Computed values

[PBE] 4H-Ge in P63/mmc, +1.8% shear strain between [1-100] and [11-20]: strain-induced change in total energy = 1.154 meV per atom, shear stress τ = 0.817 GPa